Calculated properties

Ge1 Nb1 Si1 Ti1 [Pmm2] by DFT-PBEsol → density of states within about 0.2 eV of the Fermi level 0.545 states/eV per atom
O8 Ti1 V3 [Cm] by DFT (LDA) → density of states within about 0.4 eV of the Fermi level 0.448 states/eV per atom, spin polarisation near the Fermi level 79.04 %, largest spin moment on one atom 1.100 μB
AlGa2P3 [I-4m2], +1% biaxial strain in the (001) plane by GW (G0W0@PBE) → computed smallest direct gap 2.295 eV
Cd2 S3 Se1 Zn2 [P3m1], lattice fixed to that of Mg2Zn2S3Se by PET-OMat-S (machine-learned potential) (remark: without LO-TO splitting) → top optical phonon 340 cm⁻¹